Computed values

Q: What does PBEsol ΔSCF on r2SCAN+rVV10 geometries give for a surface Hf atom (bonded to 4 O, and to N of the adsorbate; 0.8 Å below the adsorbate-free surface's top heavy atom) beside intact adsorbed HfCp(NMe2)3 on bare monoclinic HfO2(001) (coverage 0.95 per nm²) (remark: its lab check passed, but had no case like this; the surface is metastable, as it has a lower form; partly dissociated, with a bond stretched by over 18%; its calibration, in a metal, may not carry over; a bond of the surface opens; less sure, as electrons probably drifted into a level that the hole pulls down; less sure for a transition metal in a compound)?
A: The binding energy E$_b$ of the hafnium 4f7/2 level with respect to the vacuum level of the surface without adsorbates (calibrated to one measured line) is 21.67 eV.